Calculations on one Re atom on free-standing monolayer 1H-WS2 with a vacancy of one W and all its six S neighbours with HSE06+rVV10 on r²SCAN+rVV10 geometries (remark: the same calculation in r2SCAN+rVV10 missed its lab check; the empty opening is metastable) yield an E_ads at the most favorable site, referenced to the isolated atom, positive for binding of 8.10 eV and a ΔE_min (ref. adatom on pristine sheet) of -7.27 eV.
Calculations on the substitutional-interstitial Cu-O pair (Cu on the Rh site) in Rh (Fm3̄m, cubic) (108-site supercell) with DFT (r2SCAN) (remark: not checked against measurements) yield a binding energy Eb in the most energetically favorable arrangement identified (positive values indicate attraction) of 0.344 eV.
Calculations on one Ca atom on suspended single-layer 1H-MoTe₂ with one O substituting for Te on the upper side with RPBE on r²SCAN+rVV10 geometries (remark: the same calculation in r2SCAN+rVV10 missed its lab check) yield an E_ads at the most favorable site, referenced to the isolated atom, positive for binding of 1.73 eV, a transition-state energy for penetration relative to the free atom of 1.59 eV, a ΔE_min (ref. adatom on pristine sheet) of -1.27 eV and a ΔETS for passing through the sheet (ref. adatom on pristine sheet) of 2.05 eV.
Calculations on the Si-C pair (Si on Mo's site and interstitial C) in Mo (Im-3m) (108-site supercell, 2.40 Å apart, sharing no host neighbours, C beside 5 Mo) with PBEsol on rescaled r²SCAN geometries (remark: not checked against measurements; the interaction reaches far, so further shells and periodic images may matter) yield a pair binding energy (positive when binding is favorable) of -0.732 eV.